{"compound": "YTlGe", "space_group": "Cmcm", "system": "(010) surface, 5.2 Å film", "method": "DFT-PBE", "surface energy [J/m²]": 0.91}
{"compound": "IrPd2NiGe2 (001)", "space_group": "No. 115", "system": "12.7 Å thick", "method": "DFT-PBE", "remark": "doubtful: it includes the strain energy of another functional's geometry", "surface energy [J/m²]": 1.16}
{"compound": "Mg2SnZn3S3Se3", "space_group": "P31m", "system": "(10-10) surface, 12.1 Å film", "method": "DFT (LDA)", "remark": "doubtful: it includes the strain energy of another functional's geometry", "surface energy [J/m²]": 0.38}
{"compound": "ordered Hf0.5Zr0.5N (11-20)", "space_group": "No. 187", "system": "7.9 Å thick", "method": "PET-OMAD-S (machine-learned potential)", "surface energy [J/m²]": 2.53}
{"compound": "TaWMo", "space_group": "P3m1", "system": "(11-20) surface, 6.8 Å film", "method": "DFT-PBEsol", "remark": "doubtful: it includes the strain energy of another functional's geometry", "surface energy [J/m²]": 3.33}
{"compound": "TiVCN (110)", "space_group": "No. 123", "system": "10.4 Å thick", "method": "WC", "remark": "doubtful: it includes the strain energy of another functional's geometry", "surface energy [J/m²]": 1.58}
{"compound": "Nb2CN (10-10)", "space_group": "No. 164", "system": "7.8 Å thick", "method": "LDA (VWN)", "remark": "doubtful: it includes the strain energy of another functional's geometry", "surface energy [J/m²]": 2.83}
{"compound": "CaMgSi", "space_group": "Pnma", "system": "(001) surface, 12.4 Å film", "method": "DFT-PBE", "remark": "doubtful: it includes the strain energy of another functional's geometry", "surface energy [J/m²]": 0.89}
{"compound": "LiAg2Br3", "space_group": "Cmmm", "system": "(010) surface, 8.4 Å film", "method": "DFT-PBEsol", "surface energy [J/m²]": 0.17}
{"compound": "ordered Cd0.5Zn0.5Te (11-20)", "space_group": "No. 156", "system": "6.7 Å thick", "method": "PBE+D3", "remark": "doubtful: it includes the strain energy of another functional's geometry", "surface energy [J/m²]": 0.40}
{"compound": "PdNiGe2", "space_group": "Pmc21", "system": "(010) surface, 18.0 Å film", "method": "DFT-PBEsol", "surface energy [J/m²]": 1.67}
{"compound": "ordered Ta0.5Nb0.5Se4 (100)", "space_group": "No. 89", "system": "18.0 Å thick", "method": "DFT (LDA)", "remark": "doubtful: it includes the strain energy of another functional's geometry", "surface energy [J/m²]": 0.22}
{"compound": "wolframite-type NiWO4 (001)", "system": "5.0 Å thick", "method": "SevenNet-0 (machine-learned potential)", "surface energy [J/m²]": 1.00}
{"compound": "MnCu5 (001)", "space_group": "No. 10", "system": "12.7 Å thick", "method": "LDA (VWN)", "remark": "doubtful: it includes the strain energy of another functional's geometry", "surface energy [J/m²]": 1.75}
{"compound": "WIrO4 (100)", "space_group": "No. 65", "system": "6.6 Å thick", "method": "BLYP", "remark": "doubtful: it includes the strain energy of another functional's geometry", "surface energy [J/m²]": 1.23}
{"compound": "ScCrC2", "space_group": "P63/mmc", "system": "(11-20) surface, 8.1 Å film", "method": "MACE-MPA-0 (machine-learned potential)", "surface energy [J/m²]": 2.42}